Calculated properties

When tetragonal AgGaS2 is calculated with DFT-r2SCAN (remark: doubtful: two programs disagree under PBEsol), the c-axis lattice parameter is 10.40 angstrom. When it is measured, c = 10.28 Å.